Computed values

We ran RPBE//rev-vdW-DF2 on the reaction CH2CCHCH* → CH2CCHC* + H* on Ir(111) (remark: not checked against measurements) and found that its ΔE_rxn (species adsorbed separately) is 0.04 eV.